Computed values

[CCSD(T)//ωB97X-D3(BJ)] gas-phase ion-pair formation e⁻ + Nb(O)Me → NbMe⁺ + O⁻ + e⁻ (remark: not checked against measurements; some of this molecule's thresholds have a large triples correction): thermochemical threshold Eth(0 K) = 13.05 eV
[r²SCAN] amorphous indium gallium zinc oxide with an atomic ratio of In:Ga:Zn = 3:2:1, Zn atom (bonded to 5 O; 3.98 Å from the defect) at interstitial H (charge -1; as H on metal; nearest metals In at 1.7 Å, In at 2.0 Å, Ga at 2.6 Å, Ga at 2.7 Å and Ga at 3.5 Å) (remark: not checked against measurements; a learned potential made the glass; usually not the lowest form at this charge; without the cell's charged background, about 0.2 eV higher per unit of positive charge; with the core hole its sign may differ): initial-state Zn 1s binding energy relative to the average for zinc in the defect-free film = 0.27 eV, defect-induced initial-state shift in the Zn 1s binding energy of the same atom = -0.02 eV
[rev-vdW-DF2] decomposition of surface-bound CHCHO to surface-bound C2H2 and oxygen adatom on Mo(321) (remark: not checked against measurements): reaction energy with each species adsorbed separately = -1.83 eV
[B2GP-PLYP-D3(BJ)//ωB97X-D3(BJ)] electron-impact cracking of TiF(OH) gas to TiF⁺ + OH + 2e⁻ (remark: not checked against measurements): thermochemical threshold Eth(0 K) = 12.20 eV
[r²SCAN] m-ZrO2 (space group P21/c) with substitutional Ta at 3.12% of cation sites and N at 1.56% of anion sites, cell and ions relaxed to zero stress, single Zr31TaO63N SQS cell (remark: not checked against measurements): smallest of the three pseudocubic lattice parameters = 5.149 Å, intermediate pseudo-cubic cell parameter = 5.216 Å, longest cell edge in the pseudocubic setting = 5.332 Å
[HSE06-D3(BJ)//r2SCAN+rVV10] amorphous HfF4, reaction Hf* + 4 F* + 2 Hhfac(g) → Hf vacancy + HfF2(hfac)2(g) + 2 HF(g) at a top Hf atom (originally bonded to 6 F), 1.39 nm² supercell (remark: r2SCAN+rVV10 missed its lab check on which materials etch; one site of one small amorphous model): overall reaction energy per atom removed = 2.28 eV
[PBEsol + Boltzmann transport with a constant mean free path] PdBi (P21/c), r2SCAN structure, axes a < c < b (remark: the same calculation in r2SCAN missed its lab check): apparent carrier concentration from the magnitude of the mean Hall coefficient at 295 K = 35.4 ×10²² cm⁻³, Hall mobility per nanometre of carrier mean free path (T = 295 K) = 0.120 cm² V⁻¹ s⁻¹
[DD-RSH-CAM] alpha-quartz SiO2, Ce_Si defect (remark: a further charge may be stable; the carriers may be the host's own; a charge may not be stable; not checked against measurements): maximum stable charge state = 2 e
[rev-vdW-DF2] CH3N adsorbed on Al-terminated Al3Ti(110): sum of net atomic Bader charges over the adsorbate = -1.56 e, work function shift on adsorption at 1 adsorbate per 1.4 nm² = -0.17 eV, maximum harmonic vibrational wavenumber of the adsorbate = 2941 cm^-1
[binary-encounter-Bethe (BEB) theory on Hartree-Fock orbitals with an ωB97M-V threshold] gaseous CH2, name: methylene (remark: not checked against measurements): total electron impact ionisation cross-section at 100 eV = 2.66 Å², total electron impact ionisation cross-section at 200 eV = 2.09 Å², total electron impact ionisation cross-section at 500 eV = 1.21 Å², total electron impact ionisation cross-section at 1000 eV = 0.731 Å²
[transition-state theory on r2SCAN-D4//PBE0-D3(BJ)] the gas-phase reaction AsH3 + NH3 → AsH2(NH2) + H2 (remark: not checked against measurements; the barrier from the reactants' complex may be much higher): log10(k′/s⁻¹), with k′ the pseudo-first-order rate constant at 100 Pa co-reactant and 200 °C = -22.1, log10(k′/s⁻¹), with k′ the pseudo-first-order rate constant at 100 Pa co-reactant and 300 °C = -17.7, log10(k′/s⁻¹), with k′ the pseudo-first-order rate constant at 100 Pa co-reactant and 400 °C = -14.5
[rev-vdW-DF2] reaction AlH(acac)* → Al(acac)* + H* on Al/Ir-terminated IrAl(110), acac: acetylacetonate (remark: this method puts whole depositions too far uphill; a bond is so stretched that an adsorbate may be little more than its pieces): reaction energy with each species adsorbed separately = -0.04 eV
[HSE06 on r2SCAN geometries] amorphous In-Ga-Zn oxide (In:Ga:Zn = 1:2:1), In atom (bonded to 5 O at 2.01 to 2.23 Å), defect-free, quenched sample 4 (remark: such values missed their lab check, which had only other elements; a learned potential made the glass): indium-115 quadrupolar coupling C_Q = -281 MHz
[transition-state theory on r2SCAN+rVV10] Cu/Cu(100), single adatom at a close-packed step (remark: this method missed its lab check on barriers): rate constant k(25 °C) per path for terrace hops = 130 s⁻¹, rate constant k(100 °C) per path for terrace hops = 16000 s⁻¹, rate constant k(250 °C) per path for terrace hops = 4.1e+06 s⁻¹, rate constant k(400 °C) per path for terrace hops = 8.6e+07 s⁻¹
[r2SCAN+rVV10] organosilicate glass (SiCOH) with CH3/Si = 2/3 (Si27C18O45H54 model), reaction Si-CH3 + H2S → Si-SH + CH4 of one molecule with one Si-CH3 bond, for the bond with the lowest-energy transition state found (remark: barely checked against measurements; the glass is a bond-switching model; probably about 0.2 eV too low, to judge by coupled cluster on molecules): activation energy relative to the molecule's lowest-energy state next to the bond = 2.17 eV
[r²SCAN] near-interface O vacancy in interface model 2 of SiO2 on Si(001), 5.0 Å into the amorphous SiO2 from interface 1, total charge +1, reaction: Si-H-Si → Si-Si + H on a nearby anion (remark: one path at one site in one model; the products have a lower arrangement; only H's modes are counted; not checked against measurements): zero-point energy contribution to the forward reaction barrier for hydrogen (¹H) = -0.057 eV, zero-point energy correction to the forward activation energy, with deuterium = -0.041 eV, ΔZPE of the reverse barrier with hydrogen = -0.157 eV, ΔZPE of the reverse barrier with deuterium = -0.111 eV, ΔE_ZPE (reaction, H) = 0.099 eV, zero-point vibrational energy (ZPVE) correction to the energy of reaction, deuterium case = 0.070 eV